Calculated properties

Calculations on AuBiSbF12 (space group P1) with rev-vdW-DF2 yield a ΔHf of -1.82 eV/atom.
With HSE, we obtain for Sc2ZrCoCu2Al3 (space group Amm2) a calculated band-gap energy of 0.00 eV.